Simulation summary

B trapped at a vacancy in Au in Fm-3m (B next to 5 Au) was studied in r2SCAN+rVV10 on rescaled r2SCAN geometries (remark: not checked against measurements), where its ZPE-uncorrected E_bind(B_i–vacancy) with attraction taken as positive equals 0.18 eV and its vacancy trap binding energy for the boron interstitial (attraction positive, r2SCAN ZPVE included) equals 0.17 eV.
B bound to the Ti vacancy in tetragonal Ti2CN in I4_1/amd, tetragonal (B coordinated by 1 N and 2 C) was studied in PBEsol on rescaled r2SCAN geometries (remark: not checked against measurements), where its ZPE-uncorrected E_bind(B_i–vacancy) with attraction taken as positive equals 4.30 eV and its vacancy trap binding energy for the boron interstitial (attraction positive, r2SCAN ZPVE included) equals 4.32 eV.
Within RPBE on rescaled r2SCAN geometries, B bound to the Al vacancy in tetragonal titanium aluminum nitride (TiAlN2) in I4_1/amd, tetragonal (B coordinated to 3 N, one Ti atom shifted from its own site onto the Al sublattice) (remark: not checked against measurements; the lone vacancy reconstructs, with one Ti atom moved from its own site to a site of Al) is found to have a ZPE-uncorrected E_bind(B_i–vacancy) with attraction taken as positive of 3.66 eV and a vacancy trap binding energy for the boron interstitial (attraction positive, r2SCAN ZPVE included) of 3.67 eV.
Within RPBE on rescaled r2SCAN geometries, B bound to the C vacancy in trigonal Ta2C (ditantalum carbide) in P-3m1, trigonal (B in 6-fold Ta coordination) (remark: not checked against measurements) is found to have a ZPE-uncorrected E_bind(B_i–vacancy) with attraction taken as positive of 2.77 eV and a vacancy trap binding energy for the boron interstitial (attraction positive, r2SCAN ZPVE included) of 2.77 eV.